Computed values

Within DFT-HSE06, Rb₂CeSnTe₄ (P2/m) is found to have a calculated band gap Eg of 0.0 eV.
Within DFT-r2SCAN, VMoCo₆ (P4/mmm) is found to have an average atomic basin volume of vanadium from Bader analysis of 9.0 Å^3, an average atomic basin volume of molybdenum from Bader analysis of 12.5 Å^3 and an average atomic basin volume of cobalt from Bader analysis of 11.1 Å^3.
Within DFT-r2SCAN, Cu₂SeS (P-4m2) is found to have a reflectance at 450 nm of 22 %, a reflectance at 550 nm of 81 %, a reflectance at 633 nm of 88 % and a reflectance at 650 nm of 88 %.
NaPO₂F₂ (P-1) was studied in DFT-r2SCAN, where its n-type DOS effective mass equals 0.59 m0, its 300 K effective density of conduction-band states NC equals 1.1e+19 cm⁻³, its splitting between the lowest and second-lowest conduction bands equals 2.26 eV, its hole effective mass equals 39 m0, its valence-band density-of-states effective mass equals 17 m0 and its valence-band effective DOS at 300 K equals 1.7e+21 cm⁻³.
Within r²SCAN+rVV10, CsNa₂Au₃Sb₂ (R-3m) is found to have a formation enthalpy of -0.4 eV atom⁻¹.
Within DFT-r2SCAN, V6PtGe (Pm-3) is found to have an ε′(633 nm) of -9.6 and an imaginary permittivity ε″ at 633 nm of 38.
Bi5Al3Cl12 (R-3c) was studied in DFT-r2SCAN, where its r2SCAN band gap before spin-orbit correction equals 2.05 eV.
C₁₂H₁₂Cl₄N₂Pd (P-1) was studied in r²SCAN+rVV10 shifted to the HSE06 gap, where its real part of the refractive index at 589 nm with the electric field 22° off the a axis equals 1.79, its n (λ = 589 nm, E at 36° to c) equals 2.18 and its index of refraction at 35° to the b-axis for a wavelength of 589 nm equals 2.51.
Within r²SCAN+rVV10, Sc₃Br₇Cl (Cm) is found to have a V/N of 28 Å3/atom.
Mg₇Bi (P-6m2) was studied in DFT-r2SCAN, where its Bi-6s N(EF) per eV per Bi atom equals 0.013 and its Bi-6p N(EF) per eV per Bi atom equals 0.30.
CdAlRhS₄ (P4₁22) was studied in DFT-r2SCAN, where its valence-band separation Ev1 − Ev2 equals 0.00 eV.
Within DFT-r2SCAN, ScCu₂Ga (P6₃/mmc) is found to have a g(EF) of 0.53 per eV per atom.
Within r²SCAN+U, TlBiCoF₆ (P3) is found to have a Co local moment of 2.64 μB.
Ti₂BiS (R3m) was studied in DFT-r2SCAN, where its CIE 1976 lightness equals 77, its a* equals 4, its CIE 1976 b* coordinate equals 3 and its chroma C* equals 5.
Pd8Al2Ge (Immm) was studied in DFT-r2SCAN, where its average atomic basin volume of palladium from Bader analysis equals 17.3 Å^3, its average atomic basin volume of aluminum from Bader analysis equals 6.1 Å^3 and its average atomic basin volume of germanium from Bader analysis equals 13.1 Å^3.
Sr5ZrTi4O15 (Cmmm) was studied in DFT-r2SCAN, where its V/N equals 12 Å3/atom.
Within r²SCAN+rVV10, La₄BiSb₂ (I-42d) is found to have a V/N of 33 Å3/atom.
SrZn₂Si₂ (I4/mmm) was studied in DFT-r2SCAN, where its zinc 3d occupation number per atom equals 10, its centroid of the occupied Zn 3d PDOS (EF = 0) equals -8.02 eV, its silicon 3p occupation number per atom equals 3.9 and its centroid of the occupied Si 3p PDOS (EF = 0) equals -3.44 eV.
Within DFT-r2SCAN, La₅Y₁₁O₂₄ (P1) is found to have an n-type DOS effective mass of 0.64 m0, a 300 K effective density of conduction-band states NC of 1.3e+19 cm⁻³, a splitting between the lowest and second-lowest conduction bands of 0.55 eV, a hole effective mass of 5.4 m0, a valence-band density-of-states effective mass of 6.4 m0 and a valence-band effective DOS at 300 K of 4.1e+20 cm⁻³.
C₆H₁₀CuLi₂O₁₁ (P-1) was studied in r²SCAN+rVV10, where its oxygen 2p occupation number per atom equals 4.8 and its occupied O 2p band center relative to the valence band maximum equals -3.84 eV.
vanadyl phosphate (C2/m) was studied in r²SCAN+rVV10, where its Vzz(V) equals -1.37 ×10²¹ V/m², its (Vxx − Vyy)/Vzz at the V site equals 0.35, its absolute value of eQV_zz/h at the vanadium nucleus equals 1.72 MHz, its highest ν_NQR(V) equals 0.364 MHz, its Vzz(P) equals 1.41 ×10²¹ V/m² and its (Vxx − Vyy)/Vzz at the P site equals 0.81.
Within DFT-r2SCAN, Ti₆FeCo (I4/mmm) is found to have a bare conduction-electron plasma energy Ep of 3.82 eV, a lowest principal unscreened plasma frequency of 2.97 eV, a position of the lowest plasmon resonance of 16.44 eV, an αs (opaque sample) of 42 %, a visible light transmission (VLT) through a 10 nm film of 20 % and a hyperbolic bandwidth of 0.00 eV.
Mg₃RuRh₂Sn₃ (P-62m) was studied in DFT-r2SCAN, where its hyperbolic bandwidth equals 0.00 eV and its avg. Im ε_inter for λ from 800 to 2500 nm equals 31.
Within r²SCAN+rVV10, ZrP₂S₆ (Fdd2) (remark: elastically unstable) is found to have a stiffness coefficient c44 of 4.0 GPa, a stiffness coefficient c55 of -0.7 GPa and a stiffness coefficient c66 of 9.3 GPa.